[r2SCAN+rVV10] C8H12FeK2N12 (#148): calculated least direct gap = 4.50 eV
[HSE06 hybrid DFT] Cs4FeO3 (#2): calculated least direct gap = 2.55 eV
[HSE06 hybrid DFT] Ca4YbO(BO3)3 (#8): calculated least direct gap = 4.77 eV
[r2SCAN meta-GGA] NASICON-type CaHf4(PO4)6: calculated least direct gap = 5.60 eV, calculated band gap with spin-orbit coupling = 5.58 eV
[HSE06 hybrid DFT] RbZnBrCl2 (#11): calculated least direct gap = 5.56 eV, calculated band gap with spin-orbit coupling = 5.51 eV
[HSE06 hybrid DFT] AgPtScO4 (Imma): calculated least direct gap = 2.49 eV, calculated band gap with spin-orbit coupling = 2.44 eV, calculated least direct gap with spin-orbit coupling = 2.53 eV
[HSE06 hybrid DFT] Li5AlS4 (#59): calculated least direct gap = 4.70 eV, calculated band gap with spin-orbit coupling = 4.69 eV
[HSE06 hybrid DFT] RhNpRuO6 (#163): calculated least direct gap = 1.53 eV
[HSE06 hybrid DFT] BaAu2SnSe3S (#1): calculated least direct gap = 1.42 eV, calculated band gap with spin-orbit coupling = 1.29 eV, calculated least direct gap with spin-orbit coupling = 1.39 eV
[HSE06 hybrid DFT] Ta2Ru3Sn2 (R3m): calculated least direct gap = 1.55 eV, calculated band gap with spin-orbit coupling = 0.84 eV, calculated least direct gap with spin-orbit coupling = 1.42 eV
[r2SCAN+rVV10] K3NbSe4 (#62): calculated least direct gap = 2.13 eV
[HSE06 hybrid DFT] K3NpSb2Se6 (#12): calculated least direct gap = 2.00 eV
[HSE06 hybrid DFT] Tl2PbTcCl8 (#2): calculated least direct gap = 2.32 eV
[HSE06 hybrid DFT] Ca2ZrSnN4 (#10): calculated least direct gap = 2.25 eV, calculated band gap with spin-orbit coupling = 2.14 eV, calculated least direct gap with spin-orbit coupling = 2.24 eV
[r2SCAN+rVV10] C7H8MnN4O3 (#2): calculated least direct gap = 2.11 eV
[r2SCAN+U] LuCr4Am3O12 (Pm): calculated least direct gap = 0.58 eV, calculated band gap with spin-orbit coupling = 0.35 eV